Simulation summary

| Compound | Space group | Theory | Magnetisation [T] |
|---|---|---|---|
| KZnCrF6 | P-31c | r²SCAN+U | 0.26 |